Lu₃Ga₃Cr₂O₁₂ in #230 by r²SCAN+U => formation energy -2.94 eV per atom